## AuCu3-type In$_3$Sc (Pm-3m)
DFT (PBEsol) results
formation energy per atom: -0.4 eV atom⁻¹

## CaO$_6$Zn$_5$ (R3)
r2SCAN meta-GGA results
remark: doubtful: it includes the strain energy of another functional's geometry
formation energy per atom: -1.9 eV atom⁻¹

## LiAsF6 (R-3)
r2SCAN meta-GGA results
formation energy per atom: -2.5 eV atom⁻¹

## FeLaS$_3$ (Pm-3m)
SevenNet-0 (machine-learned potential) results
formation energy per atom: -1.2 eV atom⁻¹